Calculated properties

compound, symmetry, method, remark, average DOS within approximately ±0.2 eV of the Fermi level [states/eV per atom]
trigonal Mg-Au-Zn-Sn compound MgAu2ZnSn, P3m1, r2SCAN+SOC, doubtful, 0.229